Calculated properties

the gas-phase reaction Zr(OtBu)4 → Zr(OH)(OtBu)3 + Me2C=CH2 was studied in PBE0-D3(BJ), where its transition-state imaginary wavenumber (magnitude) equals 1396 cm-1, its dTS(C-H), breaking bond equals 1.233 Å, its dTS(O-C), breaking bond equals 2.210 Å and its forming O-H bond length in the transition state equals 1.460 Å.
The In_Si-Ga_Si associate in diamond cubic Si (charge -1, spin 1/2, about C3v symmetry, nucleus: Si with 4 Si at 2.34 to 2.36 Å, 6.19 Å from the atom with the most spin, mean of 3 alike) was studied in hybrid DFT (HSE06) (remark: the isotropic part lacks core polarization), where its Si-29 contact hyperfine constant equals -14.6 MHz and its axial spin-dipolar term b of the ²⁹Si A-tensor (A∥ = a_iso + 2b) equals -3.03 MHz.
CH2CH* → CH2* + CH* on Al-terminated Al3Ti(110) was studied in RPBE//rev-vdW-DF2 (remark: not checked against measurements), where its reaction energy E_rxn, non-interacting separate adsorbates equals -0.02 eV.
Co on Ga's site in InGaZnO4 (space group P2/m) (Ga and Zn ordered in rows, charge +1, spin 3/2, about Cs symmetry, nucleus: O with 1 Co at 1.84 Å and 3 In at 2.31 to 2.32 Å, 1.84 Å from the atom with the most spin) was studied in DD-PBE0 on HSE06 geometries (remark: the ground state is unsure), where its ¹⁷O hyperfine coupling (Axx + Ayy + Azz)/3 equals -5.90 MHz, its anisotropic ¹⁷O hyperfine coupling constant b (A∥ = a + 2b) equals 7.22 MHz, its oxygen-17 quadrupole coupling constant (QCC) equals -7.06 MHz and its integrated spin magnetization in the atom's Voronoi volume equals -0.054 electrons.
Tetrakis(dimethylamido)hafnium adsorbed on a full inhibitor layer of butanal (bound by butanal + H* → C4H9O*; 3.0 per nm²), less one molecule per cell, on hydroxylated m-ZrO2(-111) with 4.5 bridging OH/nm² (1.33 nm² cell) was studied in transition-state theory on rev-vdW-DF2//r2SCAN+rVV10 (remark: not checked against measurements; with estimated vibrations), where its Arrhenius Ea for molecular desorption at 250 °C equals 1.42 eV, its base-10 logarithm of the rate constant for desorption of the intact molecule in s⁻¹ at 150 °C equals 8.3 and its base-10 logarithm of the rate constant for desorption of the intact molecule in s⁻¹ at 250 °C equals 11.5.
A Ga atom (neighbours O at 1.82, 1.85, 1.89 and 1.96 Å; nearest metal Zn at 2.87 Å; 1.78 Å from the defect) at an O vacancy (charge +1; the missing O was bonded to 3 Ga; nearest metals Ga at 1.6 Å, Ga at 1.8 Å, Ga at 1.9 Å, Ga at 3.3 Å and Zn at 3.5 Å) in non-crystalline Ga-Zn oxide of metal composition Ga:Zn = 2:1 was studied in HSE06 on r2SCAN geometries (remark: a learned potential made the glass; it may ionize in a larger cell; this form is never the stable one in HSE06), where its s-orbital spin population in the atom's PAW sphere equals 0.008 electrons, its l = 1 projected spin population in the atom's PAW augmentation sphere equals 0.002 electrons and its local d spin magnetization in the PAW sphere equals 0.002 electrons.
The reaction WCl5 → WCl4* + Cl* on bare Cu(111) (0.88 nm² cell) was studied in r2SCAN+rVV10 (remark: this method missed its lab check on barriers), where its energy barrier with respect to the adsorbed state equals 0.23 eV and its apparent barrier (transition state vs. separated reactants) equals -2.60 eV.
Within DD-RSH-CAM, the C_In defect in zinc blende InAs (remark: this charge state isn't settled) is found to have a shortest C–As bond length, q = +1 of 2.11 Å and an off-centre displacement of the C atom at charge +1 of 0.04 Å.
the reaction Mo(N(CH3)2)4* → Mo(CH3NCH2)(N(CH3)2)3* + H* on Mo(110) precovered with 3.4 C2H5 per nm² (1.75 nm² cell) was studied in harmonic transition-state theory on rev-vdW-DF2 (remark: this method missed its lab check on clean surfaces' barriers; may be too fast, as any rise to the separated fragments isn't counted), where its log10 of the forward rate constant in s⁻¹ at 200 °C equals 9.4, its log10 of the forward rate constant in s⁻¹ at 300 °C equals 10.0, its log10 of the forward rate constant in s⁻¹ at 400 °C equals 10.4 and its base-10 logarithm of the reaction probability per incident gas molecule at 300 °C, if not blocked by the layer equals 0.0.
Within harmonic transition-state theory on r2SCAN+rVV10//rev-vdW-DF2, MoI2* → MoI* + I* on the Mo/N-terminated β-Mo2N(001) surface (remark: the same calculation in rev-vdW-DF2 missed its lab check on barriers) is found to have a common logarithm of the rate constant of the back reaction in s⁻¹ per site, at 300 °C and unit coverages of 10.7.
The band of the Si-H stretch of SiH bonded to three Ge (mixed with the Si-H stretch of SiH bonded to two Ge and Si; one mode per cell) at the reacting site before the step Si-H* + Hf(NMe2)4 → Si-Hf(NMe2)3* + HNMe2 on dimerized 2×1 (100) surface of Si0.5Ge0.5 with one hydrogen atom chemisorbed on each dimer atom (1.2 nm² cell) was studied in rev-vdW-DF2 (remark: one random arrangement of the alloy), where its ω_harm equals 2080 cm-1.
The Pt_Ni–Pt_Ni defect pair in orthorhombic NiSi (space group Pnma, no. 62) (MnP type structure, 96-site supercell, 2.82 Å apart, on lattice sites 2.69 Å apart, sharing 2 host neighbours) was studied in DFT (r2SCAN), where its change in total relaxation volume on association of the two defects equals 0.1 Å^3, its maximum host-atom displacement equals 0.14 Å, its Bader charge on Pt equals -1.58 e, its closest Pt-Si contact equals 2.37 Å and its displacement of Pt from the ideal lattice site equals 0.07 Å.
the reaction SiH2Cl* → SiH2* + Cl* on Si-terminated ZrSi2(021) (axes c < a < b) was studied in r2SCAN+rVV10//rev-vdW-DF2 (remark: the same calculation in rev-vdW-DF2 missed its lab check; the barrier may be too low, as DFT didn't follow the whole path), where its Ea from the adsorbed reactant equals 0.34 eV.
Within RPBE on r2SCAN geometries, dissolved Al in W (space group Pm-3n) (remark: the same calculation in r2SCAN missed its lab check on differences between solutes) is found to have an equilibrium activation enthalpy of vacancy-assisted diffusion, with its most stable site as the zero of energy of 6.05 eV.
Within r2SCAN on r2SCAN+rVV10 geometries, adsorbed atomic Cl on clean Si-Co-Si trilayer-terminated CoSi2(111) (coverage 0.91 per nm²) is found to have a work function with the adsorbate present of 5.19 eV.
CaRhIn4 (space group Pmma) (r2SCAN structure, axes b < c < a) was studied in r2SCAN + Boltzmann transport with a constant mean free path (remark: this method missed its lab check), where its apparent Hall density at T = 295 K based on the magnitude of the average RH equals 0.924 ×10²² cm⁻³ and its μH/λ at 295 K (mean free path λ in nm) equals 2.31 cm2/V·s.
Within hybrid DFT (HSE06), the V_N defect in 2H-AlN (in its lowest form at each charge) (remark: not checked against measurements) is found to have a trap level Et − Ev (0/+) of 4.24 eV, a dε(+1/0)/dP, referenced to the VBM of 1 meV/GPa and a rate of change with pressure of EC − ET for the (+1/0) level of 42 meV/GPa.
Within r2SCAN-D4/SMD//B3LYP-D4, Si–F hydrolysis of Si(OH)2F-F (aqueous, HF-assisted) (3 further explicit waters, etchant at 1 mol/L, an alternative to the lowest path found, associative path) (remark: this method missed its lab check) is found to have a Gibbs free energy barrier at 25 °C (largest rise from the reactants or any preceding minimum) of 52.8 kJ/mol.
Cu on Si's site in Si2N2O (space group Cmc21) (in its lowest form at each charge) was studied in DFT (r2SCAN) (remark: not checked against measurements), where its relaxation volume in charge state -2 with the Fermi level at the valence band maximum equals 14.2 Å^3 and its ΔV_rel (q = -2, EF = EC) equals -7.1 Å^3.
Within RPBE + Boltzmann transport with electron-phonon scattering, cubic ordered Mg0.5Cd0.5Ag (space group Fm-3m, no. 225) (remark: the same calculation in r2SCAN missed its lab check on Hall coefficients for a constant mean free path) is found to have an ordinary RH (295 K, B → 0) of 0.278 ×10⁻¹⁰ m³/C and a phonon-limited Hall mobility μH at 295 K of 5.2 cm2/V·s.
Within transition-state theory on HSE06-D3(BJ)//r2SCAN+rVV10, the reaction O-H* + SiMe2Cl2 → O-SiMe2Cl* + HCl (SiMe2Cl2 = dichlorodimethylsilane) on methylated amorphous SiO2 (a model of SiOCH), with 2.8 Si-CH3 and 1.4 OH per nm² (1.45 nm² cell, gas at 10 Pa) (remark: r2SCAN+rVV10 missed its lab check on sticking probabilities; one patch of a glass that a learned potential made; the slab may have a lower form) is found to have an Arrhenius activation energy Ea with the adsorbed state as initial state, T = 250 °C of 1.16 eV, a log10 of the rate constant from the adsorbed state in s⁻¹ at 250 °C of 0.5, a log10 of the rate constant of the reverse reaction in s⁻¹ at 250 °C of -1.3 and a decadic logarithm of the reaction probability per incident molecule at 250 °C of -10.1.
Within LAK on r2SCAN geometries, a Ga atom (with a share of the trapped electrons; neighbours O at 1.84, 1.90 and 1.90 Å; nearest metal Ga at 2.34 Å; 2.94 Å from the defect) at interstitial H (charge -1; as a hydroxyl; nearest metals Ga at 2.4 Å, Zn at 2.5 Å, Zn at 2.6 Å, Zn at 2.7 Å and Ga at 2.9 Å) in amorphous In-Ga-Zn oxide (In:Ga:Zn = 1:3:6) (remark: such values missed their lab check; a learned potential made the glass; metals trap two of the electrons, and in HSE06 such forms are almost never as stable as charge +1; includes a lasting rearrangement of the glass) is found to have a ⁷¹Ga C_Q of -26.0 MHz and an asymmetry parameter η of the electric field gradient tensor of 0.36.
the gas-phase reaction HfCpCl3 + Si(OH)2(OSiH3)2 → Hf(OSi(OH)(OSiH3)2)Cl3 + CpH (second reactant: a molecular model of a geminal silanol; surface modeled: silica) was studied in ωB97X-D3(BJ), where its R_Hf–C (reacting bond in reactant 1) equals 2.47 Å, its Hf-C Mayer BO (reacting bond, reactant 1) equals 1.82, its Hirshfeld stockholder charge of the first reactant's hafnium atom equals 0.56 e, its internuclear distance of the reacting H–O bond in the second reactant equals 0.96 Å and its second-reactant Mayer bond order for the H–O bond that undergoes reaction equals 0.93.
nitrogen incorporated in place of oxygen in an amorphous In-Zn-O network (In-to-Zn ratio of 5 to 1) (at an O site originally bonded to Zn at 2.07 Å, In at 2.16 Å, In at 2.19 Å, In at 2.33 Å) was studied in DFT (r2SCAN) (remark: a learned potential made the glass; not checked against measurements, and a related check on crystals missed; a single hole may be bound too weakly; one site in one model), where its trap depth Ec − Et (-/0) equals 0.44 eV and its acceptor ionization energy (-/0) equals 0.50 eV.
Within r2SCAN+rVV10, a surface Ta atom (bonded to H and 10 Ta; level with the adsorbate-free surface's top heavy atom; one of 2 alike) beside reacted MeOH (split into CH3O (on Ta) and H (on Ta)) on Ta(110) (clean surface) (coverage 0.81 per nm²) (remark: other products may be lower) is found to have an interatomic distance between bonded Ta and H atoms of 2.05 Å, a minimum bond distance r_min(Ta–Ta) of 2.78 Å and a longest Ta–Ta bond of 3.33 Å.
*CCHCHC(O)CHC → *CCHCHCCHC + *O over Rh(111) was studied in optB88-vdW//rev-vdW-DF2 (remark: the same calculation in rev-vdW-DF2 missed its lab check), where its Ea from the adsorbed reactant equals 0.81 eV.
Within harmonic transition-state theory on RPBE//rev-vdW-DF2, the reaction AlH* → Al* + H* on Ru(0001) is found to have a common logarithm of the rate constant of the back reaction in s⁻¹ per site, at 300 °C and unit coverages of 11.6.
Within PBEsol + Kubo-Greenwood, a random distribution of V on the Si sublattice of hexagonal VSi2 (space group P6_222, no. 180) (12.2 per 100 lattice sites, or 18% of the Si sites, atoms at rest, averaged over directions) (remark: not checked against measurements; the host has few or slow carriers, so it may be off severalfold) is found to have a ρ_res of 201 micro-ohm cm and a ρ_res/c (c = defect concentration) of 17 μΩ cm per % of sites.
Within DFT (LDA), polar orthorhombic (Pca21) ZrO2 with Sr on 3.12% of the cation sites and compensating vacancies on 1.56% of the O sites ((001) film at +3% biaxial strain, one quasi-random Zr31SrO63 cell, single domain, axis 1 the long one and 3 along the polarization as counted from fluorite) (remark: not checked against measurements) is found to have a C11 of 229 GPa, a C22 of 329 GPa, a C33 of 311 GPa, a C23 of 100 GPa, a C13 of 74 GPa and a C12 of 59 GPa.
Within hybrid DFT (HSE06), O_B defect in a freestanding h-BN monolayer (remark: the same atoms are lower as another defect; depends on the cell's size; a lower bound, as the guest's own compounds aren't counted; not checked against measurements) is found to have an E_form of the neutral defect, B-rich, O reference: O2 gas of 8.03 eV and an E_form of the neutral defect, N-rich, O reference: O2 gas of 5.36 eV.
Within RPBE, N migration by the interstitial mechanism in Ni (space group Fm-3m) (path: the lowest for long-range travel) is found to have an E_mig of 1.25 eV.
Within hybrid DFT (HSE06), the Sc_In defect in cubic In2O3 (charge +1, spin 1/2, on the In site with 6 O at a mean 2.19 Å, about C1 symmetry, nucleus: O with 1 Sc at 2.19 Å and 3 In at 2.21 to 2.52 Å, with the most spin) is found to have a local p-channel spin population (PAW-sphere projection) of 0.603 electrons.